Calculated properties

Within r2SCAN, MgRbPO4 (space group Pna21) is found to have a mean Bader charge (Rb) of 0.89 e, a mean Bader charge (Mg) of 1.76 e, a mean Bader charge (P) of 3.89 e and a mean Bader charge (O) of -1.64 e.

SnSc3Te2 (space group C2/m) was studied in r2SCAN+rVV10, where its mean Bader charge (Sc) equals 1.54 e, its mean Bader charge (Sn) equals -1.81 e and its mean Bader charge (Te) equals -1.40 e.

Within r2SCAN, Rh2LaB2N (space group I4/mmm) is found to have a mean Bader charge (La) of 1.72 e, a mean Bader charge (Rh) of -0.52 e, a mean Bader charge (B) of 0.75 e and a mean Bader charge (N) of -2.18 e.

FeMnY2 (space group R3m) was studied in r2SCAN+rVV10, where its mean Bader charge (Y) equals 1.05 e, its mean Bader charge (Mn) equals -0.90 e and its mean Bader charge (Fe) equals -1.21 e.

Within r2SCAN, Ga2V5Nb (space group Pbam) is found to have a mean Bader charge (Nb) of 0.10 e, a mean Bader charge (V) of 0.39 e and a mean Bader charge (Ga) of -1.02 e.

C16H14N4O5 (space group P-1) was studied in r2SCAN+rVV10, where its mean Bader charge (C) equals 0.40 e, its mean Bader charge (H) equals 0.13 e, its mean Bader charge (O) equals -0.91 e and its mean Bader charge (N) equals -0.90 e.

Within r2SCAN, Zn3PtNi2Zr3 (space group P-62m) is found to have a mean Bader charge (Zr) of 1.59 e, a mean Bader charge (Ni) of -1.35 e, a mean Bader charge (Pt) of -1.45 e and a mean Bader charge (Zn) of -0.20 e.

PtPd5Ni6 (space group Immm) was studied in r2SCAN, where its mean Bader charge (Ni) equals 0.30 e, its mean Bader charge (Pd) equals -0.25 e and its mean Bader charge (Pt) equals -0.54 e.

InAgSc (space group P-62m) was studied in r2SCAN, where its mean Bader charge (Sc) equals 1.53 e, its mean Bader charge (Ag) equals -1.16 e and its mean Bader charge (In) equals -0.37 e.

Cu3TaPo4 (space group P-43m) was studied in r2SCAN+rVV10, where its mean Bader charge (Ta) equals 1.25 e, its mean Bader charge (Cu) equals 0.03 e and its mean Bader charge (Po) equals -0.33 e.

IrAuZn2 (space group I4/mmm) was studied in r2SCAN, where its mean Bader charge (Ir) equals -0.72 e, its mean Bader charge (Au) equals -0.52 e and its mean Bader charge (Zn) equals 0.62 e.

Within r2SCAN+rVV10, TiCs2P2 (space group Ibam) is found to have a mean Bader charge (Cs) of 0.74 e, a mean Bader charge (Ti) of 1.57 e and a mean Bader charge (P) of -1.53 e.

RbB3N2H12 (space group P21/c) was studied in r2SCAN, where its mean Bader charge (Rb) equals 0.87 e, its mean Bader charge (B) equals 1.98 e, its mean Bader charge (N) equals -1.55 e and its mean Bader charge (H) equals -0.31 e.

Ca3Co4P4 (space group I-43m) was studied in r2SCAN, where its mean Bader charge (Ca) equals 1.36 e, its mean Bader charge (Co) equals -0.03 e and its mean Bader charge (P) equals -0.99 e.

Within r2SCAN, Zr5HfP6 (space group C2/m) is found to have a mean Bader charge (Hf) of 1.83 e, a mean Bader charge (Zr) of 1.74 e and a mean Bader charge (P) of -1.76 e.

Cu3SrSe3 (space group R-3) was studied in r2SCAN, where its mean Bader charge (Sr) equals 1.47 e, its mean Bader charge (Cu) equals 0.42 e and its mean Bader charge (Se) equals -0.91 e.